DFT results

Rb₂CaCl₂I₂ (#139), at 6 GPa; DFT-r2SCAN; relative volume variation: -18.89 %
GeSb₂Se₄ (#166), at 0.5 GPa; r2SCAN+rVV10; relative volume variation: -1.279 %
RbKMgH₄ (#107), at 20 GPa; DFT-r2SCAN; relative volume variation: -32.68 %
Ga₂GeSe (#122), at 4 GPa; DFT-HSE06; relative volume variation: -5.819 %
cyclohexasulfur (S), at 2 GPa; HSE06+D3; relative volume variation: -16.73 %
PbCl4 (I-42m), at 6 GPa; HSE06+D3; relative volume variation: -30.67 %
YZnGa (#186), at 12 GPa; DFT-r2SCAN; relative volume variation: -11.12 %
Sr₂CdI₆ (#162), at 4.5 GPa; HSE06+D3; relative volume variation: -19.59 %
4H-ZnS (P63mc), at 5 GPa; DFT-r2SCAN; relative volume variation: -5.505 %
CuSnBi (#186), at 2 GPa; DFT-r2SCAN; relative volume variation: -3.651 %
Pd₂CuSn₄ (#166), at 1 GPa; DFT-r2SCAN; relative volume variation: -1.054 %
B₂AsN (#115), at 8 GPa; DFT-r2SCAN; relative volume variation: -3.578 %
Ti3MnFe2 (P4/mmm), at 8 GPa; DFT-r2SCAN; relative volume variation: -4.080 %
PtSe₂ (#166), at 1 GPa; r2SCAN+D3(BJ); relative volume variation: -2.540 %
InAu₂AsS₄ (#1), at 6 GPa; DFT-PBEsol; relative volume variation: -19.50 %
TiCo₂Al₂ (#139), at 6 GPa; DFT-PBEsol; relative volume variation: -3.555 %